Relaxed structures from a DFT study of Mo(C6H6)2 adsorbed on Mo(321) precovered with 6.6 CO per nm²

They can include metastable forms and reference structures, such as a clean host or a free molecule. Learned potentials proposed many of the starting structures, and made any amorphous part.

A slab (C23H12Mo100O11), relaxed in rev-vdW-DF2 with the first 45 atoms held:
146
Lattice="13.6343 0 0 -5.9991 12.2436 0 0 0 25" pbc="T T F"
Mo 0 0 6
Mo 2.363 1.36 6
Mo 4.727 2.721 6
Mo 7.09 4.081 6
Mo 9.453 5.442 6
Mo -1.818 6.802 6
Mo 0.545 8.162 6
Mo 2.909 9.523 6
Mo 5.272 10.883 6
Mo 9.271 0.291 6.841
Mo 11.635 1.652 6.841
Mo 0.364 3.012 6.841
Mo 2.727 4.373 6.841
Mo 5.09 5.733 6.841
Mo 7.453 7.093 6.841
Mo -3.818 8.454 6.841
Mo -1.454 9.814 6.841
Mo 0.909 11.175 6.841
Mo 4.908 0.583 7.683
Mo 7.272 1.943 7.683
Mo 9.635 3.304 7.683
Mo -1.636 4.664 7.683
Mo 0.727 6.025 7.683
Mo 3.09 7.385 7.683
Mo 5.454 8.745 7.683
Mo 7.817 10.106 7.683
Mo -3.454 11.466 7.683
Mo 0.545 0.875 8.525
Mo 2.909 2.235 8.525
Mo 5.272 3.595 8.525
Mo 7.635 4.956 8.525
Mo 9.998 6.316 8.525
Mo -1.272 7.677 8.525
Mo 1.091 9.037 8.525
Mo 3.454 10.397 8.525
Mo 5.817 11.758 8.525
Mo 9.817 1.166 9.366
Mo 12.18 2.526 9.366
Mo 0.909 3.887 9.366
Mo 3.272 5.247 9.366
Mo 5.636 6.608 9.366
Mo 7.999 7.968 9.366
Mo -3.272 9.328 9.366
Mo -0.909 10.689 9.366
Mo 1.454 12.049 9.366
Mo 3.109 0.106 10.174
Mo 5.463 1.462 10.158
Mo 7.831 2.824 10.192
Mo 10.168 4.166 10.213
Mo -1.107 5.518 10.214
Mo 1.266 6.89 10.181
Mo 3.638 8.261 10.177
Mo 6.017 9.627 10.182
Mo -5.248 10.988 10.207
Mo 1.12 1.809 11.037
Mo 3.464 3.141 11.044
Mo -3.093 7.194 11.047
Mo -0.727 8.553 11.038
Mo 4.032 11.312 11.045
Mo 12.394 0.458 11.068
Mo 5.845 4.49 11.071
Mo 8.194 5.859 11.102
Mo 1.653 9.932 11.088
Mo 8.011 0.651 11.869
Mo 10.355 2.053 11.89
Mo -0.918 3.461 11.939
Mo 1.488 4.803 11.916
Mo 3.849 6.137 11.896
Mo 6.229 7.47 11.886
Mo 8.581 8.867 11.942
Mo -2.667 10.226 11.918
Mo -0.334 11.562 11.911
Mo 6.1 2.316 12.637
Mo 3.754 0.996 12.663
Mo -0.482 6.457 12.727
Mo 1.907 7.803 12.684
Mo 4.313 9.168 12.666
Mo 6.65 10.597 12.669
Mo -4.592 11.921 12.685
Mo 8.365 3.662 12.775
Mo 10.685 5.098 12.802
Mo 12.926 1.249 13.539
Mo 4.085 3.985 13.637
Mo -2.572 8.072 13.638
Mo 2.192 10.652 13.556
Mo 4.514 12.086 13.599
Mo 1.609 2.645 13.671
Mo 6.401 5.379 13.672
Mo 8.742 6.663 13.713
Mo -0.178 9.429 13.691
Mo 8.435 1.352 14.331
Mo 4.223 6.964 14.293
Mo 6.667 8.37 14.316
Mo 10.863 2.812 14.409
Mo 1.805 5.677 14.391
C -1.96 6.161 14.429
C 0.482 7.481 14.4
C 2.929 8.784 14.355
C 5.329 10.148 14.358
Mo -2.341 11.007 14.429
C 7.664 11.73 14.398
Mo 6.1 0.172 14.467
C 2.674 0.962 14.475
C 5.149 2.341 14.507
Mo -4.787 9.854 14.456
Mo -0.782 4.289 14.558
Mo 8.799 4.384 15.173
C -2.868 8.977 15.319
C 0.777 2.946 15.409
C 3.377 4.415 15.423
C 0.003 10.395 15.396
O 3.209 8.366 15.541
O 2.879 0.392 15.581
O 5.348 1.794 15.632
O -1.697 5.774 15.647
O 0.771 7.008 15.567
O 5.569 9.735 15.556
O 7.867 11.272 15.594
C 6.194 6.429 15.808
C 3.719 12.107 15.94
C 11.032 0.469 15.996
H 5.692 4.284 16.095
C 6.531 4.979 16.07
C 8.67 6.61 16.149
C 7.335 7.355 16.102
H 3.661 11.022 16.08
H 5.896 12.05 16.102
O -3.238 9.802 16.2
H 5.243 6.69 16.337
H 9.557 7.24 16.256
C 8.587 0.624 16.439
C 11.195 1.824 16.429
O 0.228 3.368 16.416
O 0.016 11.167 16.368
O 2.892 4.814 16.451
C 8.737 2.014 16.684
C 10.048 2.653 16.687
H 12.16 2.123 16.837
H 7.753 0.088 16.888
H 7.194 8.021 16.971
C 7.5 4.743 17.108
C 8.638 5.543 17.136
H 7.914 2.465 17.222
H 10.227 3.505 17.345
H 7.304 3.988 17.867
H 9.42 5.441 17.891

A slab (C23H12Mo100O11), relaxed in rev-vdW-DF2 with the first 45 atoms held:
146
Lattice="13.6343 0 0 -5.9991 12.2436 0 0 0 25" pbc="T T F"
Mo 0 0 6
Mo 2.363 1.36 6
Mo 4.727 2.721 6
Mo 7.09 4.081 6
Mo 9.453 5.442 6
Mo -1.818 6.802 6
Mo 0.545 8.162 6
Mo 2.909 9.523 6
Mo 5.272 10.883 6
Mo 9.271 0.291 6.841
Mo 11.635 1.652 6.841
Mo 0.364 3.012 6.841
Mo 2.727 4.373 6.841
Mo 5.09 5.733 6.841
Mo 7.453 7.093 6.841
Mo -3.818 8.454 6.841
Mo -1.454 9.814 6.841
Mo 0.909 11.175 6.841
Mo 4.908 0.583 7.683
Mo 7.272 1.943 7.683
Mo 9.635 3.304 7.683
Mo -1.636 4.664 7.683
Mo 0.727 6.025 7.683
Mo 3.09 7.385 7.683
Mo 5.454 8.745 7.683
Mo 7.817 10.106 7.683
Mo -3.454 11.466 7.683
Mo 0.545 0.875 8.525
Mo 2.909 2.235 8.525
Mo 5.272 3.595 8.525
Mo 7.635 4.956 8.525
Mo 9.998 6.316 8.525
Mo -1.272 7.677 8.525
Mo 1.091 9.037 8.525
Mo 3.454 10.397 8.525
Mo 5.817 11.758 8.525
Mo 9.817 1.166 9.366
Mo 12.18 2.526 9.366
Mo 0.909 3.887 9.366
Mo 3.272 5.247 9.366
Mo 5.636 6.608 9.366
Mo 7.999 7.968 9.366
Mo -3.272 9.328 9.366
Mo -0.909 10.689 9.366
Mo 1.454 12.049 9.366
Mo 3.114 0.105 10.189
Mo 5.468 1.462 10.17
Mo 7.835 2.827 10.189
Mo 10.164 4.174 10.222
Mo -1.114 5.518 10.219
Mo 1.269 6.891 10.199
Mo 3.641 8.257 10.181
Mo 6 9.63 10.175
Mo -5.248 10.991 10.188
Mo 1.119 1.813 11.033
Mo 3.463 3.135 11.036
Mo -0.72 8.56 11.008
Mo 12.383 0.46 11.076
Mo 5.84 4.489 11.085
Mo 8.208 5.856 11.098
Mo -3.093 7.218 11.111
Mo 1.645 9.922 11.068
Mo 4.025 11.291 11.055
Mo 8.028 0.632 11.887
Mo 10.356 2.037 11.889
Mo 1.475 4.798 11.911
Mo 3.854 6.133 11.891
Mo 6.22 7.472 11.89
Mo 8.558 8.863 11.891
Mo -2.684 10.244 11.911
Mo -0.31 11.584 11.891
Mo -0.921 3.446 11.953
Mo 6.116 2.317 12.633
Mo -4.614 11.972 12.644
Mo 3.744 1.014 12.701
Mo -0.529 6.445 12.712
Mo 1.872 7.762 12.687
Mo 4.254 9.154 12.695
Mo 6.676 10.574 12.659
Mo 8.379 3.649 12.793
Mo 10.662 5.064 12.809
Mo -2.571 8.053 13.542
Mo 12.949 1.218 13.555
Mo 4.057 3.972 13.64
Mo 6.492 5.327 13.645
Mo -0.224 9.413 13.605
Mo 2.197 10.605 13.587
Mo 4.506 12.072 13.588
Mo 1.599 2.699 13.682
Mo 8.718 6.733 13.795
Mo 4.259 6.916 14.315
Mo 6.612 8.307 14.266
C 5.362 10.158 14.329
Mo 6.167 0.226 14.436
Mo 8.457 1.295 14.428
Mo 10.925 2.768 14.418
Mo 1.765 5.763 14.385
C -2.044 6.159 14.422
C 0.405 7.593 14.426
Mo -4.585 9.82 14.366
Mo -2.343 11.211 14.427
C 7.711 11.62 14.367
C 2.547 1.01 14.529
C 5.103 2.386 14.51
Mo -0.769 4.339 14.565
C 3.117 8.653 14.555
Mo 8.848 4.214 15.231
C 3.646 4.93 15.275
C -0.361 10.413 15.262
C 0.924 3.226 15.442
O 2.594 9.458 15.387
O 5.613 9.729 15.526
O 2.677 0.42 15.636
O 5.36 1.819 15.612
O -1.756 5.789 15.641
O 0.657 7.068 15.57
O 7.934 11.205 15.565
C 6.323 6.449 15.812
C 7.573 7.257 15.94
C -3.355 9.268 15.866
C 3.882 12.211 15.937
C 11.201 0.597 15.96
C 6.572 4.975 16.044
H 6.069 12.179 16.041
H 5.69 4.335 16.067
C 8.84 6.426 16.144
H 3.845 11.13 16.085
O 3.261 5.709 16.186
O -0.638 11.266 16.154
H 9.758 7 16.279
O 0.367 3.646 16.45
H 5.468 6.795 16.429
C 8.763 0.694 16.511
C 11.359 1.922 16.462
H 7.559 8.104 16.647
C 10.21 2.743 16.742
C 8.892 2.099 16.763
H 12.329 2.227 16.856
O -2.775 9.001 16.854
H 7.975 0.13 17.015
C 7.493 4.684 17.107
C 8.674 5.415 17.166
H 8.127 2.492 17.42
H 10.413 3.583 17.405
H 7.215 3.958 17.869
H 9.411 5.299 17.962

A slab (C23H12Mo100O11), relaxed in rev-vdW-DF2 with the first 45 atoms held:
146
Lattice="13.6343 0 0 -5.9991 12.2436 0 0 0 25" pbc="T T F"
Mo 0 0 6
Mo 2.363 1.36 6
Mo 4.727 2.721 6
Mo 7.09 4.081 6
Mo 9.453 5.442 6
Mo -1.818 6.802 6
Mo 0.545 8.162 6
Mo 2.909 9.523 6
Mo 5.272 10.883 6
Mo 9.271 0.291 6.841
Mo 11.635 1.652 6.841
Mo 0.364 3.012 6.841
Mo 2.727 4.373 6.841
Mo 5.09 5.733 6.841
Mo 7.453 7.093 6.841
Mo -3.818 8.454 6.841
Mo -1.454 9.814 6.841
Mo 0.909 11.175 6.841
Mo 4.908 0.583 7.683
Mo 7.272 1.943 7.683
Mo 9.635 3.304 7.683
Mo -1.636 4.664 7.683
Mo 0.727 6.025 7.683
Mo 3.09 7.385 7.683
Mo 5.454 8.745 7.683
Mo 7.817 10.106 7.683
Mo -3.454 11.466 7.683
Mo 0.545 0.875 8.525
Mo 2.909 2.235 8.525
Mo 5.272 3.595 8.525
Mo 7.635 4.956 8.525
Mo 9.998 6.316 8.525
Mo -1.272 7.677 8.525
Mo 1.091 9.037 8.525
Mo 3.454 10.397 8.525
Mo 5.817 11.758 8.525
Mo 9.817 1.166 9.366
Mo 12.18 2.526 9.366
Mo 0.909 3.887 9.366
Mo 3.272 5.247 9.366
Mo 5.636 6.608 9.366
Mo 7.999 7.968 9.366
Mo -3.272 9.328 9.366
Mo -0.909 10.689 9.366
Mo 1.454 12.049 9.366
Mo 3.109 0.103 10.193
Mo 5.459 1.456 10.166
Mo 7.829 2.82 10.185
Mo 10.167 4.178 10.208
Mo -1.104 5.521 10.212
Mo 1.263 6.892 10.189
Mo 3.637 8.253 10.183
Mo 6.007 9.628 10.175
Mo -5.247 10.989 10.186
Mo 3.464 3.138 11.049
Mo -0.707 8.562 11.021
Mo 4.032 11.305 11.044
Mo 12.376 0.46 11.073
Mo 1.118 1.811 11.05
Mo 5.832 4.483 11.068
Mo 8.193 5.854 11.096
Mo -3.086 7.221 11.103
Mo 1.656 9.93 11.086
Mo 8.033 0.649 11.872
Mo 10.356 2.045 11.894
Mo -0.924 3.46 11.947
Mo 1.478 4.812 11.916
Mo 3.851 6.134 11.9
Mo 6.23 7.459 11.88
Mo 8.553 8.861 11.895
Mo -2.684 10.231 11.914
Mo -0.323 11.574 11.906
Mo 6.085 2.301 12.64
Mo 6.675 10.57 12.649
Mo 3.724 0.973 12.702
Mo -0.52 6.443 12.737
Mo 1.901 7.802 12.703
Mo 4.32 9.163 12.673
Mo -4.645 11.939 12.653
Mo 8.352 3.666 12.754
Mo 10.672 5.083 12.772
Mo -2.579 8.065 13.549
Mo 12.931 1.232 13.556
Mo -0.22 9.378 13.644
Mo 2.202 10.678 13.565
Mo 1.598 2.67 13.686
Mo 4.064 3.989 13.658
Mo 6.417 5.364 13.672
Mo 8.761 6.707 13.743
Mo 4.546 12.03 13.654
Mo 8.399 1.439 14.306
Mo 4.226 6.957 14.297
Mo 6.673 8.298 14.299
Mo 6.142 0.172 14.434
Mo 10.831 2.775 14.372
Mo 1.764 5.695 14.394
C -2.044 6.165 14.427
C 0.438 7.506 14.416
C 2.93 8.78 14.354
Mo -4.598 9.824 14.389
C 5.391 10.11 14.358
Mo -2.331 11.18 14.44
C 7.693 11.704 14.442
C 5.179 2.417 14.529
C 2.612 1.024 14.551
Mo -0.841 4.279 14.574
Mo 8.836 4.404 15.135
C -0.37 10.36 15.309
C 0.692 2.924 15.401
C 3.332 4.441 15.426
O 3.214 8.366 15.545
O 5.647 9.664 15.546
O 5.408 1.83 15.622
O -1.784 5.785 15.647
O 0.718 7.016 15.576
O 7.912 11.222 15.601
O 2.718 0.432 15.653
C 6.229 6.398 15.846
C -3.358 9.323 15.898
C 10.908 0.183 16.029
C 3.633 11.787 15.951
H 5.685 4.269 16.098
C 6.536 4.949 16.083
C 7.389 7.305 16.094
H 3.606 10.702 16.085
O -0.736 11.243 16.148
C 8.708 6.552 16.187
H 5.787 11.802 16.204
C 8.43 0.285 16.314
C 11.019 1.589 16.342
H 9.595 7.17 16.315
O 0.127 3.285 16.423
O 2.809 4.856 16.432
H 5.282 6.685 16.362
C 8.535 1.666 16.611
C 9.823 2.349 16.587
H 1.568 11.972 16.691
H 11.959 1.944 16.773
H 7.27 8.049 16.9
O -2.787 9.049 16.891
H 7.676 2.14 17.075
C 7.543 4.634 17.061
C 8.675 5.45 17.127
H 9.939 3.235 17.218
H 7.378 3.818 17.762
H 9.478 5.303 17.853

A slab (C23H12Mo100O11), relaxed in rev-vdW-DF2 with the first 45 atoms held:
146
Lattice="13.6343 0 0 -5.9991 12.2436 0 0 0 25" pbc="T T F"
Mo 0 0 6
Mo 2.363 1.36 6
Mo 4.727 2.721 6
Mo 7.09 4.081 6
Mo 9.453 5.442 6
Mo -1.818 6.802 6
Mo 0.545 8.162 6
Mo 2.909 9.523 6
Mo 5.272 10.883 6
Mo 9.271 0.291 6.841
Mo 11.635 1.652 6.841
Mo 0.364 3.012 6.841
Mo 2.727 4.373 6.841
Mo 5.09 5.733 6.841
Mo 7.453 7.093 6.841
Mo -3.818 8.454 6.841
Mo -1.454 9.814 6.841
Mo 0.909 11.175 6.841
Mo 4.908 0.583 7.683
Mo 7.272 1.943 7.683
Mo 9.635 3.304 7.683
Mo -1.636 4.664 7.683
Mo 0.727 6.025 7.683
Mo 3.09 7.385 7.683
Mo 5.454 8.745 7.683
Mo 7.817 10.106 7.683
Mo -3.454 11.466 7.683
Mo 0.545 0.875 8.525
Mo 2.909 2.235 8.525
Mo 5.272 3.595 8.525
Mo 7.635 4.956 8.525
Mo 9.998 6.316 8.525
Mo -1.272 7.677 8.525
Mo 1.091 9.037 8.525
Mo 3.454 10.397 8.525
Mo 5.817 11.758 8.525
Mo 9.817 1.166 9.366
Mo 12.18 2.526 9.366
Mo 0.909 3.887 9.366
Mo 3.272 5.247 9.366
Mo 5.636 6.608 9.366
Mo 7.999 7.968 9.366
Mo -3.272 9.328 9.366
Mo -0.909 10.689 9.366
Mo 1.454 12.049 9.366
Mo 3.107 0.11 10.179
Mo 5.469 1.456 10.171
Mo 7.829 2.825 10.192
Mo 10.171 4.167 10.205
Mo -1.113 5.525 10.206
Mo 1.262 6.888 10.173
Mo 3.633 8.259 10.175
Mo 6.01 9.629 10.185
Mo -5.254 10.987 10.21
Mo 1.113 1.799 11.04
Mo 5.843 4.488 11.05
Mo -3.08 7.192 11.039
Mo -0.729 8.563 11.046
Mo 12.383 0.452 11.088
Mo 3.463 3.151 11.064
Mo 8.193 5.862 11.095
Mo 1.661 9.931 11.09
Mo 4.032 11.311 11.057
Mo 8.023 0.646 11.898
Mo 10.354 2.041 11.889
Mo -0.91 3.46 11.947
Mo 1.452 4.784 11.863
Mo 3.826 6.153 11.888
Mo 6.221 7.473 11.866
Mo 8.579 8.869 11.935
Mo -2.676 10.221 11.913
Mo -0.338 11.546 11.92
Mo 6.081 2.309 12.639
Mo 3.747 0.995 12.662
Mo 8.342 3.667 12.731
Mo -0.457 6.473 12.744
Mo 1.89 7.822 12.676
Mo 4.306 9.166 12.672
Mo 6.642 10.591 12.688
Mo -4.604 11.931 12.693
Mo 10.694 5.096 12.786
Mo 4.077 3.935 13.514
Mo 12.915 1.276 13.593
Mo 6.362 5.368 13.642
Mo -2.565 8.068 13.632
Mo 2.182 10.693 13.568
Mo 1.609 2.636 13.689
Mo 8.748 6.684 13.676
Mo 4.53 12.063 13.729
Mo -0.153 9.459 13.752
Mo 4.186 6.95 14.312
Mo 6.684 8.32 14.299
Mo 8.449 1.404 14.37
Mo 10.81 2.829 14.366
Mo 1.951 5.572 14.366
C -1.966 6.158 14.43
C 0.527 7.378 14.418
C 2.887 8.769 14.355
C 5.282 10.053 14.362
Mo -2.319 11.01 14.381
C 7.625 11.678 14.384
Mo 6.091 0.222 14.476
C 2.576 0.936 14.482
C 5.01 2.379 14.535
Mo -0.754 4.333 14.546
Mo -4.772 9.841 14.458
Mo 8.761 4.484 15.088
C -2.834 8.971 15.324
C 0.854 3.088 15.437
C 0.246 10.46 15.411
O 3.159 8.393 15.547
O 5.555 9.559 15.537
O 2.842 0.35 15.566
O 5.263 1.789 15.632
O 0.823 6.944 15.582
O 7.862 11.236 15.587
O -1.728 5.764 15.653
C 6.137 6.402 15.803
C 3.048 4.873 15.903
C 11.722 1.244 16.02
H 5.614 4.255 15.978
C 6.454 4.947 15.996
C 5.024 12.213 15.972
C 7.263 7.323 16.133
H 12.8 1.188 16.216
C 8.589 6.593 16.215
O -3.225 9.769 16.211
C 3.607 12.145 16.15
H 5.174 6.662 16.314
H 5.609 11.342 16.251
O 0.222 3.47 16.415
H 9.468 7.224 16.37
H 3.16 11.168 16.359
O 0.381 11.258 16.356
C 8.858 1.08 16.497
C 11.028 2.39 16.531
C 9.595 2.332 16.573
O 3.535 4.543 16.916
H 7.912 0.98 17.038
C 7.433 4.612 16.99
H 7.084 8.012 16.975
H 11.552 3.188 17.056
C 8.548 5.449 17.115
H 9.125 3.12 17.153
H 7.266 3.735 17.619
H 9.346 5.273 17.842

A slab (C23H12Mo100O11), relaxed in rev-vdW-DF2 with the first 45 atoms held:
146
Lattice="13.6343 0 0 -5.9991 12.2436 0 0 0 25" pbc="T T F"
Mo 0 0 6
Mo 2.363 1.36 6
Mo 4.727 2.721 6
Mo 7.09 4.081 6
Mo 9.453 5.442 6
Mo -1.818 6.802 6
Mo 0.545 8.162 6
Mo 2.909 9.523 6
Mo 5.272 10.883 6
Mo 9.271 0.291 6.841
Mo 11.635 1.652 6.841
Mo 0.364 3.012 6.841
Mo 2.727 4.373 6.841
Mo 5.09 5.733 6.841
Mo 7.453 7.093 6.841
Mo -3.818 8.454 6.841
Mo -1.454 9.814 6.841
Mo 0.909 11.175 6.841
Mo 4.908 0.583 7.683
Mo 7.272 1.943 7.683
Mo 9.635 3.304 7.683
Mo -1.636 4.664 7.683
Mo 0.727 6.025 7.683
Mo 3.09 7.385 7.683
Mo 5.454 8.745 7.683
Mo 7.817 10.106 7.683
Mo -3.454 11.466 7.683
Mo 0.545 0.875 8.525
Mo 2.909 2.235 8.525
Mo 5.272 3.595 8.525
Mo 7.635 4.956 8.525
Mo 9.998 6.316 8.525
Mo -1.272 7.677 8.525
Mo 1.091 9.037 8.525
Mo 3.454 10.397 8.525
Mo 5.817 11.758 8.525
Mo 9.817 1.166 9.366
Mo 12.18 2.526 9.366
Mo 0.909 3.887 9.366
Mo 3.272 5.247 9.366
Mo 5.636 6.608 9.366
Mo 7.999 7.968 9.366
Mo -3.272 9.328 9.366
Mo -0.909 10.689 9.366
Mo 1.454 12.049 9.366
Mo 3.095 0.108 10.183
Mo 5.457 1.46 10.225
Mo 7.818 2.829 10.2
Mo 10.188 4.185 10.216
Mo -1.098 5.542 10.197
Mo 1.272 6.905 10.207
Mo 3.643 8.27 10.19
Mo 6.005 9.629 10.18
Mo -5.259 10.978 10.194
Mo 1.119 1.787 11.039
Mo 3.461 3.145 11.031
Mo 5.825 4.488 11.043
Mo 4.01 11.3 11.037
Mo 12.374 0.44 11.074
Mo 8.191 5.854 11.098
Mo -3.079 7.218 11.074
Mo -0.698 8.579 11.062
Mo 1.651 9.96 11.059
Mo 8.033 0.685 11.883
Mo 10.385 2.057 11.878
Mo -0.894 3.421 11.941
Mo 1.452 4.787 11.905
Mo 3.841 6.097 11.873
Mo 6.205 7.481 11.924
Mo 8.568 8.857 11.871
Mo -2.707 10.21 11.921
Mo -0.348 11.581 11.883
Mo 6.042 2.365 12.705
Mo 8.328 3.666 12.693
Mo -0.577 6.389 12.742
Mo 1.872 7.768 12.708
Mo 4.209 9.153 12.662
Mo 6.597 10.467 12.679
Mo -4.692 11.906 12.692
Mo 3.698 1.034 12.781
Mo 10.706 5.027 12.778
Mo 4.025 4.082 13.526
Mo -2.578 8.035 13.496
Mo -0.185 9.306 13.535
Mo 12.982 1.2 13.614
Mo 1.639 2.706 13.554
Mo 8.758 6.696 13.594
Mo 2.16 10.702 13.614
Mo 4.56 12.116 13.618
Mo 6.418 5.294 13.684
Mo 6.23 0.025 14.295
Mo 8.473 1.553 14.344
Mo 10.837 2.974 14.328
Mo 4.266 7.062 14.322
Mo 6.654 8.409 14.328
Mo -0.537 4.277 14.398
Mo 1.869 5.735 14.357
Mo -4.597 9.735 14.373
Mo -2.18 10.907 14.408
C 0.363 7.462 14.455
C 3.135 8.727 14.621
C 5.453 10.452 14.558
C 3.313 0.944 14.739
C -5.492 11.629 14.722
Mo 8.772 4.542 15.172
O 2.584 9.552 15.395
O 13.492 0.114 15.492
C 1.09 2.729 15.477
C 9.999 0.056 15.562
C 5.245 4.048 15.58
O 0.729 7.013 15.617
O 5.6 9.84 15.636
H 5.492 2.999 15.727
C 6.348 4.998 15.826
C -2.322 9.477 15.816
O 3.245 0.674 15.909
C 3.871 4.398 15.886
H -3.118 6.992 15.875
C 7.378 1.54 16.034
C 5.918 6.398 16.046
C 0.064 11.095 15.962
C -1.849 5.218 16.1
C 10.476 5.92 16.08
C 8.381 9.135 16.171
H 3.255 3.596 16.295
C 3.54 5.761 16.284
C 11.736 3.829 16.405
H -0.985 5.828 16.412
H 6.707 7.074 16.411
H 7.125 4.601 16.538
C 4.585 6.719 16.491
C 10.363 3.285 16.629
O 1.018 2.691 16.655
O 3.951 12.186 16.728
H 2.606 5.936 16.833
O -2.199 8.806 16.778
H 10.308 2.235 16.927
H -1.086 3.321 16.932
O 0.197 10.568 16.991
O 6.922 1.652 17.112
C 9.529 5.538 17.092
H 4.409 7.625 17.074
C 9.428 4.152 17.327
O 8.143 8.825 17.275
H 8.898 6.269 17.602
H 8.741 3.726 18.062
